We ran DFT-r2SCAN on ReOsB4 (Pmma, orthorhombic) and found that its formation energy is -0.38 eV per atom.